DFT results

Compound, Symmetry, System, Functional, Remark, Result
NaMgNdHg, F-43m, -2% uniaxial strain along [001], r2SCAN meta-GGA, not the ground state, V/N 27.6 A^3/atom
SrSnNbTiO6, F-43m, -, MACE-MPA-0 (machine-learned potential), -, E_form -2.63 eV per atom
HfSnS2Se2, P3m1, -, SevenNet-l3i5+D3(BJ) (machine-learned potential), -, wavenumber of the lowest-lying optical phonon at the Brillouin zone centre (negative if imaginary) 20.02 cm-1
NaBiO2, P4mm, at 5 GPa, DFT (PBE), -, cell length a 4.092 Å; unit-cell edge length c 3.456 Å; crystal density 7.575 g/cc; mean NN distance 2.241 Å; distance from sodium to the closest atom in its first coordination shell 2.285 Å; longest Na bond length in the first coordination shell 2.285 Å